| compound | space group | case | method | result |
|---|---|---|---|---|
| SrTeO3·H2O | P21/c, #14 | - | r2SCAN+rVV10 | maximum phonon frequency 3301 cm^-1; highest zone-centre LO frequency 3301 cm^-1; mean vibrational frequency 654 cm^-1; Debye temperature Θ_D based on the mean phonon frequency ⟨ω⟩ 1255 K; max. phononic bandgap width 1407 cm^-1; energy of zero-point lattice vibrations 121.7 meV per atom |
| MgCd4S5 | I-4 | - | r2SCAN+rVV10 and r2SCAN | elastic constant C16 8.0 GPa |
| BaAl4Se7 | Pc, #7 | - | r2SCAN and r2SCAN+rVV10 | ω_LO,max 440 cm^-1 |
| AgScSnS4 | Imma, #74 | 300 K | r2SCAN | phononic part of the thermal conductivity 2.2 W/m-K; isotopically pure lattice thermal conductivity 2.2 W/m-K; lattice thermal conductivity including grain-boundary scattering (100 nm grains) 1.4 W/m-K; lattice thermal diffusivity α_L 1.3 mm²/s; ρc_v 1.70 MJ/(m³ K); mode-heat-capacity-weighted average anharmonic linewidth as a percentage of frequency 2.9 |
| ordered Mg0.5Zn0.5Te | Pna21, #33 | - | r2SCAN+rVV10 | square root of the a-axis mean-square displacement of Te at 298 K 0.119 angstrom; square root of the b-axis mean-square displacement of Te at 298 K 0.118 angstrom; √⟨u_c²⟩ of Te at 298 K 0.117 angstrom |
| Sr2CaSe3 | P-3m1 | - | r2SCAN+rVV10 and r2SCAN | effective LO phonon energy ħω_LO 28 meV |
| Ba5In4Te4S7 | Imm2, #44 | 600 K | r2SCAN+rVV10 | phononic part of the thermal conductivity for heat flow along the crystallographic a axis 1.1 W/m-K; lattice contribution to the b-axis thermal conductivity 0.46 W/m-K; lattice thermal conductivity κ_l in the c direction 0.53 W/m-K |
| vacancy-ordered double perovskite K2PdCl6 | Fm-3m | - | r2SCAN | wavenumber ν̃ of the most intense IR line 344 cm^-1; IR intensity of the most intense mode 364 km/mol; total infrared absorption intensity 648 km/mol; ω_LO,max 355 cm^-1 |
| NaZn(CO3)(OH) | Pc, #7 | 300 K | r2SCAN | frequency below which phonons contribute 50% of κ_L in 100 nm grains 66 cm^-1; frequency below which phonons contribute 90% of κ_L in 100 nm grains 204 cm^-1 |
| CuCdAlS3 | Cm, #8 | 600 K | r2SCAN | third- to second-order force ratio F_3/F_2 in percent at classical thermal displacements 29; percentage share of four-phonon interactions in the scattering of heat-conducting phonons 29; off-diagonal contribution to lattice thermal conductivity in percent 7 |
| AlNbO4 | P2/c | - | r2SCAN | V/N 10.0 A^3/atom |
| AgZn2GaTe4 | I-42m, #121 | - | r2SCAN with spin–orbit coupling | thermopower of the undoped material at 600 K assuming DOS-proportional scattering -880 μV K⁻¹; thermopower of the undoped material at 900 K assuming DOS-proportional scattering -586 μV K⁻¹ |